Computed values

r²SCAN predicts that near-interface Si_In plus H in an a-HfO2/a-In3GaZn2O8 stack (3.3 angstroms inside the In3GaZn2O8 (amorphous) from interface 1) (remark: one site in one model; not checked against measurements) has an energy to release H to an interstitial site 6.3 Å into amorphous In3GaZn2O8, Fermi level at the VBM of amorphous In3GaZn2O8 of 0.04 eV, an EB, positive when bound, relative to interstitial H 6.3 Å deep in amorphous In3GaZn2O8, EF at the centre of the amorphous In3GaZn2O8 gap of 0.04 eV and a binding energy (positive if bound) relative to interstitial H 6.3 Å into the amorphous In3GaZn2O8, Fermi level at the CBM of amorphous In3GaZn2O8 of 0.04 eV.